We ran HSE06 ΔSCF on r2SCAN geometries on the nearest metal to an H on metal at interstitial H (charge -1) in amorphous In-Zn oxide (In:Zn = 1:1) (remark: not checked against measurements; a learned potential made the glass; without the cell's charged background, about 0.2 eV higher per unit of positive charge; some sites may ionize in a larger cell; some sites include a lasting rearrangement of the glass; most sites probably have a lower form) and found that its core-level Zn 2p binding-energy shift (relative to its element's mean in the defect-free film, mean over 10 sites where that is Zn) is -0.01 eV, its core-level Zn 2p binding-energy shift (relative to its element's mean in the defect-free film, lowest of 10 sites where that is Zn) is -0.45 eV, its core-level Zn 2p binding-energy shift (relative to its element's mean in the defect-free film, highest of 10 sites where that is Zn) is 0.41 eV, its core-level Zn 2p binding-energy shift (relative to its element's mean in the defect-free film, mean over the 7 sites where it's bonded to 3 O and 1 H) is 0.04 eV and its core-level Zn 2p binding-energy shift (relative to its element's mean in the defect-free film, mean over the 3 sites where it's bonded to 4 O and 1 H) is -0.13 eV.
When a Ga atom (neighbours O at 1.80, 1.83 and 1.84 Å; H at 1.66 Å; nearest metal Zn at 2.91 Å; 1.66 Å from the defect) at an O vacancy holding one H (charge +1; as H on metal; the missing O was bonded to 1 In, 1 Ga and 1 Zn; nearest metals Ga at 2.0 Å, Zn at 2.0 Å, In at 2.5 Å, Zn at 3.2 Å and In at 3.4 Å) in amorphous InGaZnO4 (a-InGaZnO4) is calculated with r2SCAN ΔSCF (remark: not checked against measurements; a learned potential made the glass; without the cell's charged background, about 0.2 eV higher per unit of positive charge), the core-level Ga 2p binding-energy shift (relative to its element's mean in the defect-free film) is -0.11 eV.